Computed values

Formula  Symmetry  Theory  Remark  Magnetic moment per atom [μB/atom]
triclinic In2S5Se  #1  r2SCAN+rVV10  -  0.0
Nb6Ni7  R-3m  r2SCAN meta-GGA  the magnetic order is undecided  0.0
triclinic Ag16Cu8P7Se32Tc  #1  r2SCAN meta-GGA  the magnetic order is undecided  0.0
hexagonal Bi3Sn3Zr10  #189  r2SCAN+rVV10  -  0.0
tetragonal AgCuSiTe4Zn  #82  r2SCAN meta-GGA  -  0.0
monoclinic CClGdN2  #11  r2SCAN meta-GGA  -  0.0
triclinic O13Ti7  #2  r2SCAN+U  the magnetic order is undecided  0.1
Cu6AlGe  Pmm2  r2SCAN meta-GGA  -  0.0
cubic Ru4SiV3  #229  r2SCAN meta-GGA  -  0.3
tetragonal BeSb2Sn  #122  HSEsol  -  0.0
Y12Ni6Sn  Im-3  r2SCAN meta-GGA  the magnetic order is undecided  0.1
rhombohedral S3Y2  #166  r2SCAN+rVV10  -  0.0
orthorhombic Ca4N2S  #62  r2SCAN+rVV10  -  0.0
rhombohedral IrPt2Sc4  #166  r2SCAN meta-GGA  -  0.0
orthorhombic CoLa2O4  -  r2SCAN meta-GGA  -  0.0
monoclinic As4Si2Sr3  #15  HSE06 hybrid DFT  -  0.0